Computed values

When a surface Zn atom (bonded to 3 O; 1.2 Å below the adsorbate-free surface's top heavy atom) beside intact adsorbed SiMe3(NHSiMe3) on bare amorphous InGaZnO4 (coverage 0.86 per nm²) is calculated with HSE06 ΔSCF on r²SCAN+rVV10 geometries (remark: its lab check passed, but had no case like this; one small patch, and a learned potential made the glass; its calibration, in a metal, may not carry over; a bond of the surface opens), the core-level Zn 2p3/2 binding energy (from the vacuum level of the adsorbate-free surface, calibrated to one measured line) is 1027.55 eV. When a surface Zn atom (bonded to 3 O; 0.3 Å below the surface's top heavy atom; one of 8 alike) of bare wurtzite ZnO(10-10) is calculated with r²SCAN ΔSCF on r²SCAN+rVV10 geometries (remark: its calibration, in a metal, may not carry over), the core-level Zn 2p3/2 binding energy (from the vacuum level, calibrated to one measured line) is 1026.92 eV.